crystal; space group; case; method; γ_surf [J m⁻²]
CuInMgTe₃; Cm, #8; (010) slab; r2SCAN+rVV10; 0.46
AlFe₈Ta₂Ti; P3m1, #156; (01-11) slab; DFT-r2SCAN; 2.62